Calculated properties

* rhombohedral Mg2WGeO6 (R3): PET-OMat-S (machine-learned potential) (remark: without LO-TO splitting) highest-frequency Γ mode without LO–TO splitting 747 cm-1